With r2SCAN, we obtain for Cs4Pb2Sn3 (space group P21) an energy above competing phases of 51 meV/atom.